Computed values

Mg₃Cu₈Sn [#160]
functional: DFT-r2SCAN
ratio of the second-greatest to the greatest of the three principal plasma energies: 0.92
share of sunlight that a flat surface absorbs: 28 %
transmittance of daylight through a film 10 nm thick: 23 %
plasmonic quality −ε1/ε2 at 800 nm: 0.50
reflectance at 800 nm: 64 %
contrast of the reflectance between polarisations at 800 nm: 10 points

Ni2V8O15 [C2/c]
functional: DFT-r2SCAN
ratio of the second-greatest to the greatest of the three principal plasma energies: 0.85
share of sunlight that a flat surface absorbs: 72 %
transmittance of daylight through a film 10 nm thick: 72 %
plasmonic quality −ε1/ε2 at 633 nm: 0.00
reflectance at 633 nm: 18 %
contrast of the reflectance between polarisations at 633 nm: 4 points

Mn₃Fe₂Ge₃ [#193]
functional: DFT-r2SCAN
ratio of the second-greatest to the greatest of the three principal plasma energies: 0.78
share of sunlight that a flat surface absorbs: 43 %
transmittance of daylight through a film 10 nm thick: 26 %
plasmonic quality −ε1/ε2 at 532 nm: 0.00
reflectance at 532 nm: 51 %
contrast of the reflectance between polarisations at 532 nm: 3 points

Li₂AuSn₂ [#141]
functional: DFT-r2SCAN
ratio of the second-greatest to the greatest of the three principal plasma energies: 1
share of sunlight that a flat surface absorbs: 24 %
transmittance of daylight through a film 10 nm thick: 23 %
plasmonic quality −ε1/ε2 at 633 nm: 0.74
reflectance at 633 nm: 68 %
contrast of the reflectance between polarisations at 633 nm: 0 points

La₈Ga₇Si₉ [#187]
functional: r2SCAN+rVV10
ratio of the second-greatest to the greatest of the three principal plasma energies: 1
share of sunlight that a flat surface absorbs: 42 %
transmittance of daylight through a film 10 nm thick: 35 %
plasmonic quality −ε1/ε2 at 633 nm: 0.38
reflectance at 633 nm: 56 %
contrast of the reflectance between polarisations at 633 nm: 14 points

TiVSi4 [F222]
functional: DFT-r2SCAN
ratio of the second-greatest to the greatest of the three principal plasma energies: 0.95
share of sunlight that a flat surface absorbs: 49 %
transmittance of daylight through a film 10 nm thick: 20 %
plasmonic quality −ε1/ε2 at 250 nm: 0.00
reflectance at 250 nm: 54 %
contrast of the reflectance between polarisations at 250 nm: 1 points

ScGa2Al [P4/mmm]
functional: DFT-r2SCAN
ratio of the second-greatest to the greatest of the three principal plasma energies: 1
share of sunlight that a flat surface absorbs: 36 %
transmittance of daylight through a film 10 nm thick: 9 %
plasmonic quality −ε1/ε2 at 250 nm: 0.55
reflectance at 250 nm: 59 %
contrast of the reflectance between polarisations at 250 nm: 2 points

TiRu₃O₈ [#71]
functional: DFT-r2SCAN
ratio of the second-greatest to the greatest of the three principal plasma energies: 0.70
share of sunlight that a flat surface absorbs: 63 %
transmittance of daylight through a film 10 nm thick: 54 %
plasmonic quality −ε1/ε2 at 633 nm: 0.00
reflectance at 633 nm: 27 %
contrast of the reflectance between polarisations at 633 nm: 22 points

Cu2In3Sn [Fmm2]
functional: DFT-r2SCAN
ratio of the second-greatest to the greatest of the three principal plasma energies: 0.97
share of sunlight that a flat surface absorbs: 18 %
transmittance of daylight through a film 10 nm thick: 12 %
plasmonic quality −ε1/ε2 at 633 nm: 0.91
reflectance at 633 nm: 78 %
contrast of the reflectance between polarisations at 633 nm: 2 points

Y₄ZnS₃ [#139]
functional: DFT-r2SCAN
ratio of the second-greatest to the greatest of the three principal plasma energies: 0.89
share of sunlight that a flat surface absorbs: 53 %
transmittance of daylight through a film 200 nm thick: 0.00 %
plasmonic quality −ε1/ε2 at 555 nm: 0.00
reflectance at 555 nm: 39 %
contrast of the reflectance between polarisations at 555 nm: 10 points

TiMoRe₂ [#139]
functional: DFT-r2SCAN
ratio of the second-greatest to the greatest of the three principal plasma energies: 1
share of sunlight that a flat surface absorbs: 36 %
transmittance of daylight through a film 10 nm thick: 15 %
plasmonic quality −ε1/ε2 at 633 nm: 0.00
reflectance at 633 nm: 60 %
contrast of the reflectance between polarisations at 633 nm: 0 points

Ag₅In₁₂Sn [#97]
functional: DFT-r2SCAN
ratio of the second-greatest to the greatest of the three principal plasma energies: 1
share of sunlight that a flat surface absorbs: 16 %
transmittance of daylight through a film 10 nm thick: 16 %
plasmonic quality −ε1/ε2 at 633 nm: 1.51
reflectance at 633 nm: 83 %
contrast of the reflectance between polarisations at 633 nm: 2 points

Sr₃La₂Ge₂S₄ [#166]
functional: r2SCAN+rVV10
ratio of the second-greatest to the greatest of the three principal plasma energies: 1
share of sunlight that a flat surface absorbs: 63 %
transmittance of daylight through a film 200 nm thick: 0.00 %
plasmonic quality −ε1/ε2 at 555 nm: 0.00
reflectance at 555 nm: 26 %
contrast of the reflectance between polarisations at 555 nm: 7 points

IrTe₂ (iridium ditelluride) [#10]
functional: DFT-r2SCAN
ratio of the second-greatest to the greatest of the three principal plasma energies: 0.58
share of sunlight that a flat surface absorbs: 50 %
plasmonic quality −ε1/ε2 at 1550 nm: 0.00
reflectance at 1550 nm: 55 %
contrast of the reflectance between polarisations at 1550 nm: 27 points

In₃SbTe₂ (indium antimony telluride) [#71]
functional: r2SCAN+rVV10
ratio of the second-greatest to the greatest of the three principal plasma energies: 0.93
share of sunlight that a flat surface absorbs: 41 %
plasmonic quality −ε1/ε2 at 350 nm: 0.47
reflectance at 350 nm: 58 %
contrast of the reflectance between polarisations at 350 nm: 4 points

Sc₂SbBr₂ [#164]
functional: DFT-r2SCAN
ratio of the second-greatest to the greatest of the three principal plasma energies: 1
share of sunlight that a flat surface absorbs: 69 %
transmittance of daylight through a film 200 nm thick: 7 %
plasmonic quality −ε1/ε2 at 555 nm: 0.00
reflectance at 555 nm: 15 %
contrast of the reflectance between polarisations at 555 nm: 13 points